Formula, Space group, Theory, Result
Ca2Mg3Ir2, C2/m, r²SCAN, Ca 3d projected DOS at the Fermi level (states/eV per Ca atom) 0.29; Ir 5d projected DOS at the Fermi level (states/eV per Ir atom) 0.39
YScZn10, Pmmm, r²SCAN, Y 4d projected DOS at the Fermi level (states/eV per Y atom) 0.79; Sc 3d projected DOS at the Fermi level (states/eV per Sc atom) 1.02; Zn 3d projected DOS at the Fermi level (states/eV per Zn atom) 0.007
Au5Ga2Sb2, P-1, r²SCAN, Au 5d projected DOS at the Fermi level (states/eV per Au atom) 0.10; Ga 4s projected DOS at the Fermi level (states/eV per Ga atom) 0.11; Ga 4p projected DOS at the Fermi level (states/eV per Ga atom) 0.31; Sb 5s projected DOS at the Fermi level (states/eV per Sb atom) 0.058; Sb 5p projected DOS at the Fermi level (states/eV per Sb atom) 0.55
Sc6Mo7, R-3m, r²SCAN, Sc 3d projected DOS at the Fermi level (states/eV per Sc atom) 1.14; Mo 4d projected DOS at the Fermi level (states/eV per Mo atom) 0.88
BaAu11Sn, C2/m, r²SCAN, Ba 5d projected DOS at the Fermi level (states/eV per Ba atom) 0.33; Au 5d projected DOS at the Fermi level (states/eV per Au atom) 0.066; Sn 5s projected DOS at the Fermi level (states/eV per Sn atom) 0.078; Sn 5p projected DOS at the Fermi level (states/eV per Sn atom) 0.40
Sc2CrRe3, R-3m, r²SCAN, Sc 3d projected DOS at the Fermi level (states/eV per Sc atom) 0.47; Cr 3d projected DOS at the Fermi level (states/eV per Cr atom) 0.46; Re 5d projected DOS at the Fermi level (states/eV per Re atom) 0.34
Ba2Ge3, Cmcm, r²SCAN, Ba 5d projected DOS at the Fermi level (states/eV per Ba atom) 0.43; Ge 4s projected DOS at the Fermi level (states/eV per Ge atom) 0.15; Ge 4p projected DOS at the Fermi level (states/eV per Ge atom) 0.44
Hf4C2SbS, P-6m2, r²SCAN, Hf 5d projected DOS at the Fermi level (states/eV per Hf atom) 0.38; C 2p projected DOS at the Fermi level (states/eV per C atom) 0.065; Sb 5s projected DOS at the Fermi level (states/eV per Sb atom) 0.017; Sb 5p projected DOS at the Fermi level (states/eV per Sb atom) 0.72; S 3p projected DOS at the Fermi level (states/eV per S atom) 0.029
V4Mn5Fe, P4/mmm, r²SCAN, V 3d projected DOS at the Fermi level (states/eV per V atom) 0.56; Mn 3d projected DOS at the Fermi level (states/eV per Mn atom) 0.38; Fe 3d projected DOS at the Fermi level (states/eV per Fe atom) 1.13
Sc2Ni2Ga, Immm, r²SCAN, Sc 3d projected DOS at the Fermi level (states/eV per Sc atom) 0.56; Ni 3d projected DOS at the Fermi level (states/eV per Ni atom) 0.42; Ga 4s projected DOS at the Fermi level (states/eV per Ga atom) 0.020; Ga 4p projected DOS at the Fermi level (states/eV per Ga atom) 0.59
Cu2MnSb, P4/mmm, r²SCAN, Cu 3d projected DOS at the Fermi level (states/eV per Cu atom) 0.12; Mn 3d projected DOS at the Fermi level (states/eV per Mn atom) 0.59; Sb 5s projected DOS at the Fermi level (states/eV per Sb atom) 0.049; Sb 5p projected DOS at the Fermi level (states/eV per Sb atom) 0.41
Ca2Pt4InAl3, P-4m2, r²SCAN, Ca 3d projected DOS at the Fermi level (states/eV per Ca atom) 0.29; Pt 5d projected DOS at the Fermi level (states/eV per Pt atom) 0.28; In 5s projected DOS at the Fermi level (states/eV per In atom) 0.051; In 5p projected DOS at the Fermi level (states/eV per In atom) 0.48; Al 3p projected DOS at the Fermi level (states/eV per Al atom) 0.39